LDA run on ZrPtSe4 (P2/m), +1.5% uniaxial strain along [100] finished: strain energy E_s = 0.521 meV per atom, uniaxial stress (tension positive) = 0.529 GPa
PET-OMat-S (machine-learned potential) run on ordered Ge₀.₂₅Si₀.₇₅O₂ (Immm, orthorhombic), under +4.5% shear between [010] and [100] finished: strain energy E_s = 11.52 meV per atom, tangential stress = 9.681 GPa